Calculated properties

crystal & space group & system & functional & remark & result \\
\hline
Ru2Al3 intermetallic & No. 139 & B at a vacancy trap on the Al sublattice, the lowest of the inequivalent Al sites & PBEsol on rescaled r²SCAN geometries & not checked against measurements & log10 of the vacancy concentration per host atom required to trap 50% of the B at 100 °C -40.4; log10 of the vacancy concentration per host atom required to trap 50% of the B at 400 °C -22.7; log10 of the vacancy concentration per host atom required to trap 50% of the B at 800 °C -14.5 \\
gas-phase ligand exchange WO2Cl2 + Al(N(CH3)2)3 → WO2(N(CH3)2)Cl + Al(N(CH3)2)2Cl & - & - & ωB97X-D3(BJ) & - & entropy of reaction at 298 K and 1 bar 20.8 J/(mol K); ΔZPE of reaction 1.7 kJ/mol \\
clean Ge(001)-2×1, strained by −3.0% in its plane & - & neutral Al atom on Ge's site, 1.20 nm² cell & r²SCAN+rVV10 & this method missed its lab check & segregation energy from the ninth to the sixth atomic layer, negative if favourable -0.01 eV \\
a single Ru adatom at a B step (with a triangular microfacet) of Au(111) & - & - & transition-state theory on RPBE with r²SCAN+rVV10's prefactor & the same calculation in r2SCAN+rVV10 missed its lab check on barriers; a lower site may have been missed; the adatom is metastable, as it's lower once it enters or rearranges the surface & terrace diffusion hop rate per path at 25 °C 7.9e+09 s⁻¹; terrace diffusion hop rate per path at 100 °C 2.4e+10 s⁻¹; terrace diffusion hop rate per path at 250 °C 8.9e+10 s⁻¹ \\
monoclinic ZrO2 & P21/c & Si on Zr's site next to interstitial O, charge -1, spin 1/2, about C1 symmetry, nucleus: Zr with 7 O at 2.08 to 2.21 Å, 3.28 Å from the atom with the most spin & PBEsol on HSE06 geometries & this charge is never the stable one; the isotropic part lacks core polarization & ⁹¹Zr dipolar hyperfine term T (A∥ = a_iso + 2T) -0.92 MHz \\
wurtzite ZnO(10-10) face after fluorination to 11.9 F atoms per nm² & - & B atom (in B2H6; bonded to 4 H) of reacted B2H6 (rearranged), coverage 0.75 per nm² & r²SCAN ΔSCF on r²SCAN+rVV10 geometries & its lab check passed, but had no case like this; the surface is metastable, as it has a lower form; other products may be lower & B 1s binding energy (referenced to the vacuum level of the adsorbate-free surface, calibrated to one measured line) 194.85 eV \\
*CH2CHN(CH2)CH2 → *CH2CHNCH2 + *CH2 on the Al-terminated (10-11) facet of Ni2Al3 & - & - & harmonic transition-state theory on r²SCAN+rVV10//rev-vdW-DF2 & the same calculation in rev-vdW-DF2 missed its lab check on barriers & log10 of the forward rate constant in s⁻¹ at 200 °C -3.7; log10 of the forward rate constant in s⁻¹ at 300 °C -0.6; log10 of the forward rate constant in s⁻¹ at 400 °C 1.6; log10 of the site-normalized backward rate constant in s⁻¹ at unit coverages, 300 °C -10.3 \\
clean Rh(111) & - & surface Rh atom (bonded to 9 Rh, and to C and Hf of the adsorbate; 0.3 Å above the adsorbate-free surface's top heavy atom) beside intact adsorbed HfCp(NMe2)3, coverage 1.01 per nm² & r²SCAN ΔSCF on r²SCAN+rVV10 geometries & its lab check passed, but had no case like this; partly dissociated, with a bond stretched by over 18% & binding energy of the Rh 3d5/2 photoemission line (zero at the Fermi level, calibrated using one measured line) 307.18 eV; Rh 3d5/2 binding energy shift relative to the substrate peak -0.04 eV; ΔBE_initial(Rh 3d5/2) vs. substrate peak -0.37 eV; relaxation contribution to the Rh 3d5/2 chemical shift with respect to the substrate peak 0.33 eV \\
β-Si3N4(0001) with 6.0 NH2 and 6.0 NH per nm² & - & C atom (in a molecule with no bond to the surface; bonded to 3 C and Hf; one of 2 alike) of intact adsorbed Hf(MeCp)2Me(OMe), coverage 0.67 per nm² & r²SCAN ΔSCF on r²SCAN+rVV10 geometries & not checked against measurements & core-level C 1s binding-energy shift (relative to C bonded to 3 C and Hf in gaseous Hf(MeCp)2Me(OMe)) -1.02 eV; initial-state part of the C 1s shift (relative to C bonded to 3 C and Hf in gaseous Hf(MeCp)2Me(OMe)) -0.29 eV; final-state (screening) part of the C 1s shift (relative to C bonded to 3 C and Hf in gaseous Hf(MeCp)2Me(OMe)) -0.73 eV \\
single interstitial Co atom in a-LaAlO3 & - & charge +1, Fermi level at mid-gap, mean over cells' lowest sites & DFT-r2SCAN & not checked against measurements; a learned potential made the glass & solution energy with bulk cobalt as the reference state 1.32 eV; solution energy (atomic Co reference) -3.31 eV \\
(001)-oriented polar orthorhombic Hf0.5Zr0.5O2 (space group Pca2_1) between short-circuited titanium-terminated TiN(111) electrodes & - & 8 cation planes thick, ordered alloy, rock-salt TiN strained to fit the film, abrupt single-domain model, polarization counted from cubic fluorite, with Nb in place of all the outermost cations and 1/2 O added for each outermost cation at its top interface, polarized away from the top interface & RPBE on r²SCAN+rVV10 geometries & not checked against measurements; the film became distorted at an interface & normal component of the electric field within the film (negative if directed against the polarisation) -6.9 MV/cm \\
reaction Ti(N(CH3)2)3(Cp)* → Ti(N(CH3)2)3* + (Cp)* on Si-terminated C54-TiSi2(111) precovered with 8.8 Si per nm² & - & 1.82 nm² cell & harmonic transition-state theory on RPBE//rev-vdW-DF2 & the search may have missed a lower arrangement of the layer; may be too fast, as any rise to the separated fragments isn't counted; the reactant is unbound in this method, so this means little & log10 of the forward rate constant in s⁻¹ at 200 °C 3.2; log10 of the forward rate constant in s⁻¹ at 300 °C 5.2; log10 of the forward rate constant in s⁻¹ at 400 °C 6.5 \\
rock salt AlN with Sr on 8.33% of the cation sites and Sn on 8.33% of the cation sites & - & stress-free, one quasi-random Al40Sr4Sn4N48 cell & HSE06 on r²SCAN+rVV10 geometries & this method missed its lab check & theoretical E_gap (counting any defect levels) 4.39 eV \\
AlN (hexagonal, P63mc) with 2.78% In occupancy on the Al site (1.3×10²¹ cm⁻³) & - & periodic array of neutral dopants, at the undoped r2SCAN lattice & DFT-r2SCAN & not checked against measurements & mean Δa/a_0 (free cell) 0.408 %; relative change in lattice parameter c on relaxing the cell 0.465 %; lattice strain perpendicular to the c axis upon cell relaxation 0.379 %; linear lattice strain per unit dopant concentration 3.06 Å^3; theoretical bandgap shift caused solely by the dopants' lattice strain -0.107 eV \\
gas-phase dissociative electron attachment e⁻ + GeCl2(NMe2) → GeCl2 + NMe2⁻ & - & - & CCSD(T)//ωB97X-D3(BJ) & not checked against measurements & thermochemical reaction threshold ΔE(0 K) 0.78 eV \\
clean Ir(111) & - & W atom (bonded to 4 N, and to Ir of the surface) of intact adsorbed W(NtBu)2(NMe2)2, coverage 0.63 per nm² & r²SCAN on r²SCAN+rVV10 geometries & - & net Bader charge of the tungsten atom in the ground state 2.20 e; net Bader charge of the core-ionized tungsten atom, core-hole charge included 1.81 e; increase in the adsorbate's Bader electron population with the core hole (an overestimate of the charge transfer) 1.00 \\
cubic diamond (carbon) & - & Mg(C)-Be(C) associate, charge +1, spin 1/2, about Cs symmetry, nucleus: C with 4 C at 1.53 to 1.55 Å, 2.37 Å from the atom with the most spin, mean of 2 alike & PBEsol on HSE06 geometries & - & ¹³C Fermi contact term a 15.8 MHz; dipolar ¹³C hyperfine coupling constant T (A∥ = a_iso + 2T) 3.62 MHz; spin density integrated over the atom's Voronoi cell 0.026 electrons \\
non-crystalline HfO2 carrying 6.7 OH per nm² of surface & - & Si atom (bonded to 2 Cl, and to O of the surface) of intact adsorbed SiCl2, coverage 0.84 per nm² & r²SCAN+rVV10 & one small patch, and a learned potential made the glass; a bond of the surface opens & minimum bond distance r_min(Si–Cl) 2.12 Å; length of the longest silicon–chlorine bond 2.31 Å; d(Si–O_surf) 1.66 Å; z coordinate relative to the highest non-hydrogen atom of the slab without adsorbate -0.1 Å \\
OH-terminated α-cristobalite SiO2(101) with 4.9 single Si-OH groups per nm² & - & band of the Hf-N stretch of NH2 bonded to Hf and N (one mode per cell) at the reacting site after the step O-HfCl3* + N2H4 → O-HfCl2(NHNH2)* + HCl (earlier: HfCl4 binds at O-H and loses Cl as HCl), 1.6 nm² cell & DFT-PBEsol & such values missed their lab check in r2SCAN+rVV10; another conformer than in r2SCAN+rVV10; the product may have lower forms; less sure, as it couples to atoms that were held & harmonic vibrational frequency 358 cm^-1 \\
Al(CH3CH(CH2)CH3)2(N(CH3)2) adsorbed on Al-terminated D023-ZrAl3(110) & - & - & detailed balance with unit sticking on rev-vdW-DF2 & this method missed its lab check on binding energies; some starts fell apart, so it may be short-lived & log10 of the rate constant for desorption in s⁻¹ at 200 °C -1.6; log10 of the rate constant for desorption in s⁻¹ at 300 °C 2.1; log10 of the rate constant for desorption in s⁻¹ at 400 °C 4.6 \\
SiH2I2 on NiSi(111), Ni/Si-terminated, precovered with EtCp at 1.9 nm⁻² & - & 1.54 nm² cell & r²SCAN+rVV10//rev-vdW-DF2 & the same calculation in rev-vdW-DF2 missed its lab check on clean surfaces & surface binding energy of the adsorbate, E_b (negative if bound) -1.15 eV \\
amorphous In-Ga oxide (In:Ga = 1:5) & - & O atom (neighbours Ga at 1.75 Å (which has 4 O), Ga at 1.76 Å (4 O); 1.56 Å from the defect) at an O vacancy (charge +2; the missing O was bonded to 2 Ga; nearest metals Ga at 2.7 Å, Ga at 2.7 Å, Ga at 2.9 Å, Ga at 2.9 Å and Ga at 3.4 Å) & r²SCAN with half a core hole & such values missed their lab check; a learned potential made the glass; includes a lasting rearrangement of the glass & O K-edge NEXAFS onset shift referenced to the same atom without the defect -1.28 eV; shift in the center of gravity of the O K-edge absorption relative to the same atom without the defect -0.43 eV \\
hafnium mononitride (HfN) & No. 225 & In(N) defect & DFT-r2SCAN & - & partial charge on indium from Bader analysis -1.51 e; magnetic moment on the In atom 0 μ_B; Ω_rel 21.5 Å^3; shortest In-Hf interatomic distance 2.51 Å \\
(001) face of silicon (2×1 structure, rest of the surface covered with H) & - & band of the umbrella of SiH3 bonded to C (one mode per cell) at the reacting site after the step Si2H6(g) → SiH3* + SiH3* (at the two atoms of one dimer (bare Si and bare C)), 2.4 nm² cell & DFT-PBEsol & not checked against measurements; the product may have lower forms; rough, from few k-points & total in-plane IR intensity per cell (both components added) 42 km/mol \\
single Br atom on freestanding graphene with one C monovacancy & - & - & HSE06-D3(BJ) on r²SCAN+rVV10 geometries & r2SCAN+rVV10 missed the one such barrier measured; partly strain, at r2SCAN+rVV10's lattice constant & energy at the highest point of the path through the sheet, relative to an adatom on the pristine sheet 3.51 eV \\
alpha-aluminium oxide & No. 167 & H(i)-Ca(Al) associate, charge +2, spin 1, about C1 symmetry, nucleus: O with 4 Al at 1.88 to 2.12 Å and 1 O at 2.14 Å, 7.11 Å from the atom with the most spin & DFT-HSE06 & - & isotropic ¹⁷O hyperfine constant A_iso -28.2 MHz; uniaxial hyperfine constant b of the oxygen-17 nucleus (A∥ = a + 2b) -38.1 MHz; C_Q(¹⁷O) -8.07 MHz; asymmetry parameter of the electric-field-gradient (EFG) tensor 0.40; spin density integrated over the atom's Voronoi cell 0.462 electrons; PAW-sphere s spin population of the atom 0.010 electrons \\
gaseous SH(OiPr) & - & name: hydrido(isopropoxo)sulfur & binary-encounter-Bethe (BEB) theory on Hartree-Fock orbitals with an ωB97M-V threshold & this method missed its lab check & peak total electron-impact ionisation cross-section 12.9 Å² \\
interstitial oxygen in amorphous gallium zinc oxide (Ga:Zn = 5:1) & - & at a site where it rests at charge 0 as a peroxide ion, with O bonded to Ga at 2.00 Å, Zn at 2.32 Å, and O bonded to Ga at 1.89 Å, Ga at 1.93 Å & DFT-r2SCAN & a learned potential made the glass; not checked against measurements, and a related check on crystals missed; a single hole may be bound too weakly; one site in one model & trap depth E_c − E_t (0/1-) 1.43 eV; acceptor ionization energy (0/1-) 0.70 eV; trap level E_t − E_v (1-/2-) 0.47 eV \\
vitreous Nb2O5 & - & reaction Nb-O + NH3 → Nb-NH2 + H-O of one molecule with one Nb-O bond, at one 2 Å bond picked as typical, with the attacked Nb bonded to 6 O, and the leaving O to 2 Nb at an angle of 148° to the bond & r²SCAN+rVV10 & this method missed its lab check on reaction energies; a learned potential made the glass; other bonds change too; the search is unsure in glasses with a metal; the attacked bond doesn't fully break & ΔG of reaction at 25 °C, 1 bar per gas 0.97 eV; ΔG of reaction at 400 °C, 1 bar per gas 1.64 eV; ΔG of reaction at 900 °C, 1 bar per gas 2.50 eV \\
gaseous Ta(OEt)2 & - & name: diethoxotantalum & binary-encounter-Bethe (BEB) theory on G0W0 levels//ωB97X-D3(BJ) & not checked against measurements; a ground state's spin is unsure & peak total electron-impact ionisation cross-section 21.8 Å²; electron energy at the ionization cross section maximum 71 eV \\
the reaction Si2H6* → SiH3SiH2* + H* on Si-terminated PtSi(011) (axes b < a < c) precovered with 5.1 F per nm² & - & 1.58 nm² cell & r²SCAN+rVV10//rev-vdW-DF2 & the same calculation in rev-vdW-DF2 missed its lab check on clean surfaces' barriers; any barrier to entering the layer is left out & transition-state energy referenced to the vapour-phase reactant -0.10 eV \\
amorphous In-Ga oxide (In:Ga = 1:1) & - & O atom (bonded to 3 In; 3.29 Å from the defect) at an O vacancy holding two H (charge +2; as one H on metal and a hydroxyl; the missing O was bonded to 3 In and 1 Ga; nearest metals In at 2.0 Å, In at 2.2 Å, Ga at 2.4 Å, In at 2.8 Å and In at 3.8 Å) & DFT-r2SCAN & such values missed their lab check; a learned potential made the glass & ¹⁷O C_Q 5.02 MHz; EFG tensor asymmetry 0.44 \\